Mg4Nb2O9 (P-3c1)
functional: HSE06 hybrid DFT
ε∞: 3.66
optical refractive index: 1.91
birefringence: 0.021
reflectivity below the band gap: 0.098
electronic polarisability: 18.1 Å³ per formula unit

Mg2FeSbO6 (R3)
functional: r²SCAN+U
r.m.s. amplitude of thermal vibration of O along the c-axis at T = 298 K: 0.072 Å
298 K rms displacement ⟨u_⊥c²⟩^(1/2) of oxygen atoms: 0.067 Å

PbPtF6 (R-3m), n-type carriers
functional: HSE06+SOC
thermopower at 300 K for a doping level of 1e+18 cm⁻³: -440 uV/K
thermopower at 300 K for a doping level of 1e+19 cm⁻³: -247 uV/K
thermopower at 300 K for a doping level of 1e+20 cm⁻³: -93 uV/K
thermopower at 300 K for a doping level of 1e+21 cm⁻³: -39 uV/K

MgHgZn2S4 (I-42m)
functional: r2SCAN meta-GGA
mean LO phonon frequency ωLO: 33 meV